Calculated properties

crystal  space group  functional  ΔE_f [eV/atom]
SrCuRuO5  C2/c  r2SCAN+U  -1.54
Cs6US6  R-3  r2SCAN+rVV10  -1.49
AuSnTe4  P2/m  r2SCAN+rVV10  -0.06
La2Rh3Au  R-3m  r2SCAN  -0.72
HfTaNiP  P21/m  r2SCAN  -0.88
Hf2Pd9Sn  P4/mmm  r2SCAN  -0.76
Mn22NiC6  Fm-3m  r2SCAN  -0.01
C6H6N4S2  P21/c  r2SCAN+rVV10  -0.02
K2Cu2NpS4  C2/m  r2SCAN  -1.34
SrAu2Al  Pnma  r2SCAN  -0.76
LaIn2Ga2  I4/mmm  r2SCAN  -0.47
Sc8Cu2Zn  C2/m  r2SCAN  -0.10